First-principles data

When AsCuLiRb (P2₁/m) is calculated with DFT (PBEsol), the calculated VBM–CBM gap is 0.45 eV.
When a sheet of HfS₈Zr₃ (R3̄m) (2 layers thick) is calculated with HSE12, the calculated VBM–CBM gap is 2.15 eV.
We ran TM on L10 PtV and found that its calculated VBM–CBM gap is 0.00 eV.
When Se₈TaZr₃ (C2/m) is calculated with HSE06+D3(BJ), the calculated VBM–CBM gap is 0.00 eV.
When CrRbSe₂ (R3̄m) is calculated with hybrid DFT (HSE06), the calculated VBM–CBM gap is 1.62 eV.
We ran HSEsol on the (101) surface of Ir4Cu (I4/m) (6.4 Å film) and found that its calculated VBM–CBM gap is 0.00 eV.
We ran hybrid DFT (HSE06) on the (101̄1) facet of AgAl₄Cu₂ (R3̄m) (film thickness 12.0 Å) and found that its calculated VBM–CBM gap is 0.00 eV.
We ran DFT (LDA) on ReO3-type tungsten trioxide and found that its calculated VBM–CBM gap is 0.50 eV. Measurements on WO3 (phase not stated) find a band gap of 2.8 eV (indirect, approximate).
We ran hybrid DFT (HSE06) on the (001) surface of V11Co (Immm) (6.1 Å film) and found that its calculated VBM–CBM gap is 0.00 eV.
We ran GW (G₀W₀@PBE) on K2LiRhF6 (Fm-3m) and found that its calculated VBM–CBM gap is 5.56 eV.
We ran DFT (LDA) on the (001) facet of FePdSb₄ (P2₁/c) (film thickness 12.8 Å) and found that its calculated VBM–CBM gap is 0.00 eV.
When the (100) surface of gamma-TeO2 (P212121) (4.3 Å film) is calculated with hybrid DFT (HSE06), the calculated VBM–CBM gap is 4.84 eV. Experiment gives bulk TeO2 (α, P41212) an optical gap of 3.75 eV.
When the (110) surface of Ba4TeI4 (C2/m) (9.2 Å film) is calculated with hybrid DFT (HSE06), the calculated VBM–CBM gap is 0.27 eV.
When AgCl₃Na₂ (Immm) is calculated with hybrid DFT (HSE06), the calculated VBM–CBM gap is 3.97 eV.
When the (110) facet of AuW (Pm3̄m) (film thickness 9.0 Å) is calculated with DFT (r2SCAN), the calculated VBM–CBM gap is 0.00 eV.
We ran hybrid DFT (HSE06) on the (001) facet of Ge₂IrPt (P2₁/m) (film thickness 18.6 Å) and found that its calculated VBM–CBM gap is 0.00 eV.
We ran TM on FeGaInSe₄ (I4̄) and found that its calculated VBM–CBM gap is 0.00 eV.
When the (100) surface of Ba2Mg6In (C2/m) (21.2 Å film) is calculated with HISS, the calculated VBM–CBM gap is 0.00 eV.
When the (112̄0) facet of Al₃Rh (P6₃/mmc) (film thickness 8.5 Å) is calculated with DFT (PBEsol), the calculated VBM–CBM gap is 0.00 eV.
When the (100) surface of YCuO3 (Pnma) (12.4 Å film) is calculated with HSE12, the calculated VBM–CBM gap is 2.16 eV.
We ran hybrid DFT (HSE06) on PuOI (P4/nmm) (remark: doubtful) and found that its calculated VBM–CBM gap is 1.61 eV.
We ran DFT (PBEsol) on a (10-10) film of Pt₂Sc₃ (ca. 12 Å thick, outermost platinum exchanged for silver) and found that its calculated VBM–CBM gap is 0.00 eV.
We ran SOGGA on AgGe₂Zr (P4/nmm) and found that its calculated VBM–CBM gap is 0.00 eV.
When the (100) facet of CdSe (cadmium selenide) (Pmmn) (film thickness 6.5 Å) is calculated with hybrid DFT (HSE06), the calculated VBM–CBM gap is 2.30 eV. Experimentally, bulk CdSe (phase not stated) has a band gap of 1.73 eV (bulk macrocrystals).